Calculated properties

Within GGA-PBEsol, Cd4Zn4Te3S5 [Cm] is found to have a formation energy of -0.53 eV atom⁻¹. Within r²SCAN, Y2NiZn [Fm-3m] is found to have a formation energy of -0.35 eV atom⁻¹. K3RbGe2I8 [Amm2] was studied in PET-MAD-S 1.6+D3(BJ) (machine-learned potential), where its formation energy equals -1.29 eV atom⁻¹. Within SevenNet-0 (machine-learned potential), U2Co3Ge [P63/mmc] is found to have a formation energy of -0.41 eV atom⁻¹. Within HSE, LaIrRhSnP [P4/nmm] (remark: doubtful: it includes the strain energy of another functional's geometry) is found to have a formation energy of -1.08 eV atom⁻¹. Within optPBE-vdW, RaCrS2 [P4/nmm] (remark: doubtful: it includes the strain energy of another functional's geometry) is found to have a formation energy of -1.40 eV atom⁻¹. Within PET-OMat-S (machine-learned potential), Hf5ZrAl2C2 [Amm2] is found to have a formation energy of -0.63 eV atom⁻¹. K2MgZrSeS3 [Pm] was studied in r²SCAN, where its formation energy equals -1.68 eV atom⁻¹. Within PET-OMat-S (machine-learned potential), Ge5Se6 [C2/m] is found to have a formation energy of -0.20 eV atom⁻¹. Sc2InAl2N5 [Imm2] was studied in AM05 (remark: doubtful: it includes the strain energy of another functional's geometry), where its formation energy equals -1.32 eV atom⁻¹. Within optPBE-vdW, MgB2GeO6 [R-3] (remark: doubtful: it includes the strain energy of another functional's geometry) is found to have a formation energy of -2.47 eV atom⁻¹. Within LDA, MgPdF6 [R-3] (remark: doubtful: it includes the strain energy of another functional's geometry) is found to have a formation energy of -2.39 eV atom⁻¹. Ba4Au2O [I4/mmm] was studied in HSE (remark: doubtful: it includes the strain energy of another functional's geometry), where its formation energy equals -1.11 eV atom⁻¹. SrCa3Zn2 [P4mm] was studied in BLYP (remark: doubtful: it includes the strain energy of another functional's geometry), where its formation energy equals -0.23 eV atom⁻¹. Within rVV10, NbFe2Te3 [P21/m] is found to have a formation energy of -0.18 eV atom⁻¹. Within SevenNet-l3i5+D3(BJ) (machine-learned potential), Zr2N2O [I4/mmm] is found to have a formation energy of -2.05 eV atom⁻¹. Within r²SCAN, SnTe [Pnma] (remark: doubtful: it includes the strain energy of another functional's geometry) is found to have a formation energy of -0.25 eV atom⁻¹. In the lab, SnTe (Fm-3m) shows a formation enthalpy of -60.7 kJ/mol (298 K). Within r2SCAN-L, Ti2Au [I4/mmm] is found to have a formation energy of -0.31 eV atom⁻¹. Within GGA-PBEsol, PtNi2CuAl2 [P4mm] is found to have a formation energy of -0.46 eV atom⁻¹. ZrSnSe4 [P2/c] was studied in r2SCAN+D3(BJ), where its formation energy equals -0.95 eV atom⁻¹. Co3IrAl3Ga [Pmmm] was studied in GGA-PBEsol, where its formation energy equals -0.61 eV atom⁻¹. Within HSE, Cd3Zn2Se2Te3 [Imm2] is found to have a formation energy of -0.66 eV atom⁻¹. Within r2SCAN+rVV10, β-V2O5 [P21/m] (remark: doubtful: it includes the strain energy of another functional's geometry) is found to have a formation energy of -2.46 eV atom⁻¹. When V2O5 (Pmmn) is measured, the formation enthalpy is -373 kcal/mol, or -2.31 eV/atom (298 K). Cs2Rb2Na8As3P [Fmm2] was studied in SevenNet-0 (machine-learned potential) (remark: doubtful: it relaxed to a cell whose proportions differ from the given one's by over 8%), where its formation energy equals -0.35 eV atom⁻¹. SnPb5SeTe3S2 [Pm] was studied in PET-OMat-S (machine-learned potential), where its formation energy equals -0.43 eV atom⁻¹. Within WC, Sr4Al3In [Pm] is found to have a formation energy of -0.24 eV atom⁻¹. Lu2CAt2 [P-3m1] was studied in PET-MAD-S 1.6 (machine-learned potential) (remark: doubtful: it includes the strain energy of another functional's geometry), where its formation energy equals -1.07 eV atom⁻¹. Hf3PdCu2Zn3 [P-62m] was studied in SevenNet-0 (machine-learned potential), where its formation energy equals -0.31 eV atom⁻¹. HfZrIr3W [R3m] was studied in RPA@r2SCAN, where its formation energy equals -0.63 eV atom⁻¹. Pd3Ag4 [Immm] was studied in vdW-DF3-opt1 (remark: doubtful: it includes the strain energy of another functional's geometry), where its formation energy equals -0.05 eV atom⁻¹. Within r²SCAN, Mg2Pd5Ag3Au2 [Cm] is found to have a formation energy of -0.34 eV atom⁻¹. Within PET-OMAD-S (machine-learned potential), Mg4In3Ga [P4/mmm] is found to have a formation energy of -0.13 eV atom⁻¹.